When Ni3Al (Pm-3m) (L12 structure, in tension along [111], other stresses relaxed) is calculated with DFT (PBEsol) (remark: past the first instability in PBEsol), the total magnetic moment of the 4-atom cell at a tensile strain of 27.5% is 0.51 μ_B and the total magnetic moment of the 4-atom cell at a tensile strain of 30% is 0.57 μ_B. We ran DFT (PBEsol) on elemental iron (Im-3m) (under [110] uniaxial tensile stress) (remark: past the first instability in PBEsol) and found that its total magnetic moment of the 1-atom cell at a tensile strain of 30% is 2.49 μ_B, its total magnetic moment of the 1-atom cell at a tensile strain of 32.5% is 2.51 μ_B, its total magnetic moment of the 1-atom cell at a tensile strain of 35% is 2.52 μ_B, its total magnetic moment of the 1-atom cell at a tensile strain of 37.5% is 2.54 μ_B and its total magnetic moment of the 1-atom cell at a tensile strain of 40% is 2.55 μ_B.